Calculations on the etch step (*O)3SiF + HF(g) → (*O)2SiF2 + *OH (HF breaking the Si-O back bond; biaxially strained by +2%) on α-cristobalite SiO2(101) with 4.9 single silanols per nm² (1.70 nm² cell) with transition-state theory on RPBE//r2SCAN+rVV10 (remark: r2SCAN+rVV10 missed its lab check on barriers; a higher saddle may lie on the way) yield a log10 reaction rate (s⁻¹ per free site, from gas, 1 Torr, 250 °C) of -8.4, a log10 reaction rate (s⁻¹ per free site, from gas, 1 Torr, 600 °C) of -4.0, a log10 of the rate constant in s⁻¹ for reaction from the adsorbed state at 25 °C of -12.3, a log10 of the rate constant in s⁻¹ for reaction from the adsorbed state at 250 °C of -1.6 and a log10 of the rate constant in s⁻¹ for reaction from the adsorbed state at 600 °C of 4.1.